HSE06 gives PtV (Pm-3m, cubic) (in the VRu lattice) a computed band gap of 0.00 eV.